Simulation summary

1. (101) surface of α-cristobalite SiO2 with 4.9 Q³ silanols/nm², band of the symmetric N-C stretch of CH3 bonded to N (3 modes per cell) at the reacting site after the step Mg-O-H* + Hf(NMe2)4 → Mg-O-Hf(NMe2)3* + HNMe2 (earlier: MgCp2 binds at O-H and loses Cp as CpH, then H2O replaces the grafted group's Cp with OH, releasing CpH), cell covering 1.6 square nanometres: r2SCAN+rVV10 (remark: such values missed their lab check in r2SCAN+rVV10; the product may have lower forms) harmonic wavenumber of the band's lowest mode 936 cm-1, harmonic wavenumber of the band's highest mode 983 cm-1, harmonic wavenumber (as seen by a field normal to the surface) 975 cm-1, harmonic wavenumber (as seen by a field parallel to the surface) 957 cm-1